First-principles data

- wurtzite manganese(II) telluride(11-20) surface, 6.6 Å slab: GGA-PBEsol (remark: not the ground state; doubtful) electronic density of states near the Fermi level (within about 0.2 eV) 0.419 states/eV per atom, spin polarization around the Fermi energy -57.80 %
- monoclinic InGa3AsSb3(010) surface [Cm], 5.5 Å slab: GGA-PBEsol specific surface energy 0.28 J/m^2
- tetragonal Y4Al2O(100) surface [I4/mmm], 6.8 Å slab: GGA-PBEsol vacuum work function 2.99 eV
- trigonal RhCu3Al6 [P3m1], substitutional gallium on the aluminum site (site 1 of 6), 1 out of 18: optB88-vdW (remark: doubtful: it includes the strain energy of another functional's geometry) substitution energy E_sub 0.36 eV